First-principles data

CSi7Sn4 (space group P3m1); PET-MAD-S 1.6 (machine-learned potential); C44: 32.60 GPa; polycrystalline Poisson's ratio ν (Hill average): 0.350; empirical-model Hv: 3.477 GPa; longitudinal wave speed cL in a polycrystal: 4.940 km s⁻¹; vt (polycrystal): 2.376 km s⁻¹; ΘD (elastic): 278.9 K
Hf4InPt4Sb2Tl (space group I-4); PET-OMat-S (machine-learned potential); C44: 68.06 GPa; polycrystalline Poisson's ratio ν (Hill average): 0.296; longitudinal wave speed cL in a polycrystal: 4.019 km s⁻¹; vt (polycrystal): 2.163 km s⁻¹; ΘD (elastic): 257.5 K
1T-Se2V, at p = 0.5 GPa; DFT (LDA) (remark: doubtful); C44: 26.92 GPa; polycrystalline Poisson's ratio ν (Hill average): 0.224
AlMnNb (space group P63/mmc); DFT (r2SCAN) (remark: doubtful); C44: 52.13 GPa; local orbital moment on the most magnetic species: 0.023 μ_B; polycrystalline Poisson's ratio ν (Hill average): 0.263; longitudinal wave speed cL in a polycrystal: 5.955 km s⁻¹; vt (polycrystal): 3.379 km s⁻¹; ΘD (elastic): 446.9 K
Fe3Ni3Pt2 (space group P-4m2); SevenNet-l3i5 (machine-learned potential); C44: 71.43 GPa; polycrystalline Poisson's ratio ν (Hill average): 0.371; longitudinal wave speed cL in a polycrystal: 4.467 km s⁻¹; vt (polycrystal): 2.024 km s⁻¹; ΘD (elastic): 294.3 K
BaF6Os (space group R-3); SevenNet-l3i5 (machine-learned potential); C44: 13.25 GPa; polycrystalline Poisson's ratio ν (Hill average): 0.274; longitudinal wave speed cL in a polycrystal: 2.999 km s⁻¹; vt (polycrystal): 1.673 km s⁻¹; ΘD (elastic): 224.9 K
C8Si3Sn3 (space group R3m); MACE-MPA-0 (machine-learned potential); C44: 67.84 GPa; polycrystalline Poisson's ratio ν (Hill average): 0.328; empirical-model Hv: 10.11 GPa; longitudinal wave speed cL in a polycrystal: 7.098 km s⁻¹; vt (polycrystal): 3.595 km s⁻¹; ΘD (elastic): 520.0 K
W3Mo4 (space group I4/mmm); EAM (force field); C44: 129.8 GPa; polycrystalline Poisson's ratio ν (Hill average): 0.300; longitudinal wave speed cL in a polycrystal: 5.827 km s⁻¹; vt (polycrystal): 3.114 km s⁻¹; ΘD (elastic): 412.6 K